- BeZnSn2As4 [I-4, tetragonal], (100)-oriented surface, slab thickness = 5.7 Å: HSE06 ionization potential 4.85 eV
- Mo2RhNi [Pmmm, orthorhombic], (110)-oriented surface, slab thickness = 8.8 Å: PBEsol calculated band gap 0.00 eV
- BaGa3Al [I4mm], (100) surface, 9.1 Å film: r2SCAN+SOC surface energy 0.78 J/m²
- Fe6AlSi5 [Immm, orthorhombic], (001)-oriented surface, slab thickness = 11.7 Å: PBEsol work function 5.03 eV